Computed values

Within r2SCAN+U+rVV10, HgTiI3 (space group P-6c2) is found to have an average electron effective mass of 3.60 mₑ.
Within r2SCAN+U, Ca₂CuTeO₆ (space group P2₁/c, no. 14) is found to have a distance between the nearest tellurium and oxygen atoms of 1.92 Å, a distance between the nearest copper and oxygen atoms of 1.94 Å and a distance between the nearest calcium and oxygen atoms of 2.34 Å.
Within r2SCAN shifted to the HSE06 gap, Li₂Hg(HF₂)F₄ (space group C2/m, no. 12) is found to have a principal refractive index at 589 nm (28° from a) of 1.46, a refractive index along the b axis at 589 nm of 2.79 and a principal index of refraction at λ = 589 nm with vibration direction 34° from c of 3.08.
Li₅Cu₄P₆ (space group Immm, no. 71) was studied in r²SCAN, where its absorptive part ε_2 of the interband dielectric function averaged from 800 to 2500 nm equals 7.7.
K₃GeSe₃ (space group C2/m, no. 12) was studied in r2SCAN+rVV10, where its K 3p orbital occupancy per atom equals 6.0, its band center ε_3p − E_VBM of occupied K states equals -13.42 eV, its Ge 4s orbital occupancy per atom equals 1.3, its band center ε_4s − E_VBM of occupied Ge states equals -8.73 eV, its Ge 4p orbital occupancy per atom equals 2.4 and its Se 4p orbital occupancy per atom equals 4.9.
C₂H₈Br₃CdN (space group P2₁/c, no. 14) was studied in r2SCAN+rVV10, where its hydrostatic pressure coefficient of the energy gap equals 33.8 meV/GPa, its calculated bandgap volume deformation potential α_V equals -0.46 eV, its calculated direct band gap deformation potential ∂E_g,dir/∂ln V equals -0.46 eV and its bulk modulus equals 13.6 GPa.
C₂₄H₂₇NO₆ (space group P1, no. 1) was studied in r2SCAN+rVV10, where its elastic constant C45 equals -1.5 GPa, its elastic constant C46 equals 0.7 GPa and its elastic constant C56 equals -0.8 GPa.
Within r2SCAN+U, Na₃CrCl₆ (space group P3̄1c, no. 163) is found to have an elastic constant C11 of 34.8 GPa, an elastic constant C12 of 18.3 GPa, an elastic constant C13 of 14.8 GPa, an elastic constant C33 of 36.3 GPa, an elastic constant C44 of 11.0 GPa and an elastic constant C15 of 1.4 GPa.
Within GW (G0W0 from r2SCAN), LiLa4NiO8 (space group Cmmm) is found to have a calculated direct gap E_g^dir of 2.93 eV, a calculated band gap including spin-orbit coupling of 2.92 eV, a Z factor at the valence band edge of 0.72 and a Z_CBM of 0.71.
Within r²SCAN, Lu₄Al₂O₉ (space group P2₁/c, no. 14) is found to have a m_n* at 4° to the bc-plane normal of 0.41 mₑ and an electron mass transverse to that direction of 0.44 mₑ.
Within r²SCAN, Ca2AuZn4Ga3 (space group P-4m2) is found to have an Au 5d orbital occupancy per atom of 9.7, a normalized first moment of the occupied Au 5d projected density of states about E_F of -4.89 eV, a Zn 3d orbital occupancy per atom of 10, a normalized first moment of the occupied Zn 3d projected density of states about E_F of -7.52 eV, a Ga 4s orbital occupancy per atom of 1.6 and a normalized first moment of the occupied Ga 4s projected density of states about E_F of -6.40 eV.
YCmS₃ (space group Cmcm, no. 63) was studied in r2SCAN shifted to the HSE06 gap, where its n(0) equals 2.58, its electronic part of the relative permittivity (ε_el) equals 6.67, its n(589 nm) equals 2.79, its Δn (long-wavelength limit) equals 0.105, its birefringence value (Δn) at λ = 589 nm equals 0.138 and its absorption threshold for vertical transitions at α = 1 μm⁻¹ equals 2.64 eV.
Within r²SCAN, Ag₃S₂ (space group Fdd2, no. 43) is found to have a DOS at E_F of 0.47 per eV per atom.
C₇H₅F₂NO (space group P2₁, no. 4) was studied in r2SCAN+rVV10, where its shear elastic modulus equals 7.3 GPa, its Young modulus equals 18.7 GPa, its ν equals 0.28, its calculated density equals 1.70 g/cm³, its bulk modulus equals 13.4 GPa and its universal elastic anisotropy (A_U) equals 0.90.
Within HSE06, InHfNbO₆ (space group P3̄1c, no. 163) is found to have a calculated direct gap E_g^dir of 4.41 eV, a calculated band gap including spin-orbit coupling of 4.25 eV and a calculated E_g^dir (with SOC) of 4.41 eV.
Within HSE06, Si₂H₆Se (space group P4₃2₁2, no. 96) is found to have a calculated direct gap E_g^dir of 4.82 eV and a calculated band gap including spin-orbit coupling of 4.81 eV.